Computed values

1. the reactant complex of the gas-phase silylation MoF5 + SiH2Cl2 → Mo(SiHCl2)F4 + HF, doublet: ωB97X-D3(BJ) length of the Mo–F bond that is cleaved in the reaction 1.90 angstrom, Mayer bond order of the reaction's scissile Mo–F bond 0.78, length of the H–Si bond that is cleaved in the reaction 1.47 angstrom, Mayer bond order of the reaction's scissile H–Si bond 0.95, molybdenum–silicon distance for the bond that the reaction forms 3.61 angstrom, Mo-Si MBO (bond formed on reaction) 0.00
2. the product complex of the gas-phase ligand exchange Mo(CH3)F5 + Al(CH3)3 → Mo(CH3)2F4 + Al(CH3)2F, singlet: ωB97X-D3(BJ) length of the Mo–F bond that is cleaved in the reaction 2.15 angstrom, Mayer bond order of the reaction's scissile Mo–F bond 0.40, length of the Al–C bond that is cleaved in the reaction 4.32 angstrom, Mayer bond order of the reaction's scissile Al–C bond 0.00, molybdenum–carbon distance for the bond that the reaction forms 2.10 angstrom, Mo-C MBO (bond formed on reaction) 1.14